First-principles data

compound  symmetry  system  functional  remark  electron effective mass m* [m_e]
K3NaCl4  Cmmm, no. 65  -  r²SCAN+D4  -  0.44
K2PdSe2  Cmc21, no. 36  -  r2SCAN  -  0.66
PbCdSe2  P-4m2  -  PBEsol  -  0.68
LiPbF3  R3m, no. 160  -  PBEsol  -  0.43
Cd2SrS3  Immm, no. 71  -  r2SCAN  -  0.18
Cs2ZrCl6  P-3m1, no. 164  -  r2SCAN  doubtful  2.72
LiBeP  P4/nmm, no. 129  +1.5% [001] uniaxial strain  LDA (VWN)  -  0.32
B5Bi2As2Sb  R3m, no. 160  -  TASK  -  0.19
Sr4Zn3HgAs4  P1, no. 1  -  PBEsol  doubtful: the gap is so narrow that the bands may be inverted  0.39
LuGeTe3  P-31m, no. 162  -  HSE06+D3(BJ)  -  0.39
Ca5As5P3  Cm, no. 8  -  r2SCAN  -  0.46
MgVO2  C2/m, no. 12  -  PBEsol+U  -  0.38
Sc2InGaO6  P-3m1  -  r2SCAN  -  0.31
Sr2SnO2SeS  Cm, no. 8  -  PBEsol  -  0.28
Sc2Se3  Pnma  -  r²SCAN+rVV10  -  0.56
KLiO  F-43m, no. 216  -  LDA  -  0.45
RbTaOI3Br  P1, no. 1  -  r²SCAN+D3(BJ)  doubtful  1.80
Ca3SeC3  P-6m2, no. 187  -  r2SCAN  -  1.20
HgBe3S2Se2  Cmm2, no. 35  -  r²SCAN-L  -  0.20
AlPSiSe  P3m1, no. 156  -  r²SCAN+D3(BJ)  -  0.48
CdIn2SnO6  R-3, no. 148  -  HSE06  -  0.22
Zn3Ga3Sb2AsS3  Cm  -  r²SCAN+D3(BJ)-ATM  -  0.16
ZnPb2HgS4  P-42m, no. 111  -  r2SCAN  -  0.30
SrYCuSe3  Cmcm, no. 63  -  PBEsol  -  0.68
Ge2O3  P21/c, no. 14  -  PBEsol  -  0.91
Hf3TeSe2H3I3  Cm, no. 8  -  rVV10  doubtful  0.59
MgCdZn2O4  I-4m2, no. 119  -  TASK  -  0.26
KTlAg4Nb2S8  Pm  -  HSE06  doubtful  1.56
CdGaAsS  R3m  -  LDA  -  0.04
Cu2CrS4  I-42m, no. 121  -  rVV10  doubtful: the gap is so narrow that the bands may be inverted  1.55
CsBeAs  P4/nmm, no. 129  -  r²SCAN+rVV10  -  0.45
SrAg2Te2  I4/mmm, no. 139  -  MN15-L  -  0.25